compound, case, method, remark, on-site force constant of Na along the softest direction [eV/Å²], on-site IFC of Na (intermediate axis) [eV/Å²], on-site IFC of Na (stiffest axis) [eV/Å²]
cubic aluminum antimonide, "Al-site Na, charge -2", GGA-PBEsol, "rough, as an atom is too loosely held to be harmonic", 3.7, 3.9, 4.0